1. NH2OH binding to [Pd(H2O)4]²⁺ in water (giving [Pd(NH2OH)(H2O)3]²⁺ + H2O), ligand, in any protonation state: hydroxylamine: ωB97M-V/SMD//B3LYP-D4 with 12 explicit outer waters plus a DLPNO-CCSD(T) correction found without them (remark: the same calculation in ωB97M-V/SMD missed its lab check; the method's mean absolute error on like measurements is 2.3 log units; a structure keeps a stray imaginary mode) log10 of the binding constant at 25 °C 10.5